We ran r2SCAN on Al (No. 225) (in compression along [110], other stresses relaxed) (remark: past the first instability in r2SCAN) and found that its shortest Al-Al distance (among the unstrained crystal's neighbours, at the highest stress) is 2.12 Å and its longest Al-Al distance (among the unstrained crystal's neighbours, at the highest stress) is 3.16 Å.